First-principles data

When TaPd (P4/nmm) (-0.8% axial strain in the [100] direction) is calculated with r²SCAN, the computed band gap is 0.00 eV. We ran DD-PBE0 on AlGaS2 (Cm) and found that its computed smallest direct gap is 2.999 eV. We ran GGA-PBEsol on CsRb2MgCl5 (Immm) and found that its volume is 30.9 Å³/atom. When Hf3Te2 (I4/mmm) (ε_biax = +0.75% in the (001) plane) is calculated with rVV10 (remark: without LO-TO splitting), the highest zone-center phonon frequency is 165 cm-1.